Computed values

diffusion of the pair of substitutional Mg and a vacancy on Al sites in bulk Al3Sc by RPBE (remark: the same calculation in r2SCAN missed its lab check) => migration energy 0.95 eV
diffusion of the interstitial F in bulk CsCl-type RuAl by RPBE (remark: not checked against measurements) => migration energy 0.10 eV
diffusion of the pair of substitutional P and a vacancy on Si sites in bulk MnP-type NiSi by DFT (PBEsol) (remark: not checked against measurements) => migration energy 1.58 eV
zinc-blende AlAs in F-43m, He migration by the interstitial mechanism, path: the lowest for long-range travel, charge 0 by r2SCAN meta-GGA (remark: not checked against measurements) => migration barrier 0.74 eV, pressure derivative of the migration barrier, dE_m/dP 2.8 Å^3, strain derivative of the migration barrier for biaxial strain in the (001) plane (tensile positive) -14 meV/%, min. dE_m/dε over orientations (uniaxial stress ∥ [110], tensile ε > 0) -25 meV/%, highest change in migration barrier per unit tensile strain over all orientations, uniaxial stress along [110] 11 meV/%
Mo$_{2}$C (molybdenum hemicarbide) in Pbcn, vanadium diffusion via vacancies, on the Mo site, paired with a V_Mo, axes a < c < b by PBEsol on r²SCAN geometries (remark: not checked against measurements; a structure wasn't relaxed in its final electronic state; activation energies built on it missed their lab check) => migration energy along [001] 2.66 eV, upper bound on E$_{m}$ for in-plane migration in (010) 2.68 eV, upper bound on the 3D migration barrier 2.78 eV, energy of the highest solute–vacancy exchange transition state above the lowest-energy solute–vacancy pair 2.49 eV
Hf in P63/mmc, Mn migration by the vacancy mechanism, on Hf's site, paired with a vacancy of Hf by PBEsol on r²SCAN geometries (remark: not checked against measurements) => in-plane migration barrier, (001) plane 0.88 eV, upper bound on the 3D migration barrier 0.98 eV, energy of the highest solute–vacancy exchange transition state above the lowest-energy solute–vacancy pair 0.88 eV, solute–vacancy binding energy (positive = attractive) -0.03 eV
RhAl (rhodium aluminide) in Pm$\bar{3}$m, Mn diffusion via vacancies, substituting for Rh, as a complex with a vacant Rh site by RPBE on r²SCAN geometries (remark: not checked against measurements; an upper bound; activation energies built on it missed their lab check) => E$_{m}$ (3D) 3.01 eV, energy of the highest solute–vacancy exchange transition state above the lowest-energy solute–vacancy pair 2.62 eV
diffusion of the pair of substitutional P and a vacancy on Si sites along the (211) twin boundary in C11b WSi2 by DFT (PBEsol) (remark: not checked against measurements) => migration barrier along [1$\bar{2}$0] 1.26 eV, migration barrier along [21$\bar{5}$] 1.43 eV, excess migration barrier over bulk for the easiest direction 0.30 eV
Ta2AlC in P63/mmc, Zn migration by the interstitial mechanism by PBEsol on r²SCAN geometries (remark: not checked against measurements) => in-plane migration barrier, (001) plane 0.53 eV, upper bound on the 3D migration barrier 8.71 eV, highest saddle-point energy along the Zn diffusion path relative to bulk Zn 1.92 eV
MoN in Pnma, Be migration by the interstitial mechanism, axes b < c < a by PBEsol on r²SCAN geometries (remark: not checked against measurements; the perfect host can distort, which makes this less sure) => in-plane migration barrier, (100) plane 3.12 eV, upper bound on the 3D migration barrier 3.83 eV, highest saddle-point energy along the Be diffusion path relative to bulk Be 5.12 eV
diffusion of the interstitial H in bulk θ-CuAl2 by r²SCAN+rVV10 (remark: the same calculation in r2SCAN missed its lab check) => migration energy 0.07 eV
OsAl in Pm-3m, Ru migration by the vacancy mechanism, on Al's site, paired with a vacancy of Al by PBEsol on r²SCAN geometries (remark: not checked against measurements; an upper bound; activation energies built on it missed their lab check) => E$_{m}$ (3D) 4.63 eV, energy of the highest solute–vacancy exchange transition state above the lowest-energy solute–vacancy pair 2.13 eV
MoC (molybdenum monocarbide) in P$\bar{6}$m2, Sn diffusion via vacancies, substituting for Mo, as a complex with a vacant Mo site by RPBE on r²SCAN geometries (remark: not checked against measurements; activation energies built on it missed their lab check) => in-plane migration barrier, (001) plane 3.61 eV, upper bound on the 3D migration barrier 3.67 eV, energy of the highest solute–vacancy exchange transition state above the lowest-energy solute–vacancy pair 1.60 eV
diffusion of the interstitial H along the coincidence interface of Si-terminated NiSi2(111) with Si-terminated 3C-SiC(111), matched at 9:13 surface cells, rotated by 13.9°, SiC strained by 2.9% and 2.9% by DFT (PBEsol) (remark: the same calculation in r2SCAN missed its lab check; an idealized interface; some host atoms leave their sites in the lowest form) => migration barrier along [$\bar{1}$01] 0.92 eV, migration barrier along [1$\bar{2}$1] 0.92 eV, excess migration barrier over bulk for the easiest direction 0.52 eV, migration barrier in the easiest direction minus the bulk's, plus the segregation energy -0.62 eV
alpha-quartz germanium(IV) oxide, $\mathrm{Br_{i}}$ migration, path: the lowest for long-range travel along one line, charge +1 by DFT (PBEsol) (remark: not checked against measurements) => migration barrier 0.95 eV, pressure derivative of the migration barrier, dE_m/dP 7.0 Å^3, strain derivative of the migration barrier for biaxial strain in the (001) plane (tensile positive) -33 meV/%, min. dE_m/dε over orientations (uniaxial stress ∥ [100], tensile ε > 0) -49 meV/%, highest change in migration barrier per unit tensile strain over all orientations, uniaxial stress along [100] 15 meV/%
W (wolfram) in Pm$\bar{3}$n, Sn diffusion via vacancies, substituting for W, as a complex with a vacant W site by RPBE on r²SCAN geometries (remark: not checked against measurements) => E$_{m}$ (3D) 3.29 eV, energy of the highest solute–vacancy exchange transition state above the lowest-energy solute–vacancy pair 1.35 eV, solute–vacancy binding energy (positive = attractive) 0.91 eV
NiAl in Pm-3m, Bi migration by the vacancy mechanism, starting from Bi on Ni's site and a vacancy of Ni, whose lowest pair has Bi moved to Al's site by RPBE on r²SCAN geometries (remark: not checked against measurements; an upper bound; activation energies built on it missed their lab check) => E$_{m}$ (3D) 2.25 eV, energy of the highest solute–vacancy exchange transition state above the lowest-energy solute–vacancy pair 0.99 eV
VN (vanadium(III) nitride) in P$\bar{6}$m2, $\mathrm{Os_{i}}$ migration by r2SCAN meta-GGA (remark: not checked against measurements) => in-plane migration barrier, (001) plane 1.28 eV, E$_{m}$ (3D) 1.53 eV, highest saddle-point energy along the Os diffusion path relative to bulk Os 14.45 eV, relative energy of the true interstitial configuration, referenced to the most stable configuration with the atom on a host site 0.85 eV, E$_{m}$ for the direct interstitial mechanism, solute never residing on a host site 1.01 eV